Calculated properties

Task: estimate the r²SCAN+rVV10 result for potassium barium protactinium selenide (KBa₂PaSe₅) (Immm).
Answer: energy separation between the two highest valence bands 0.41 eV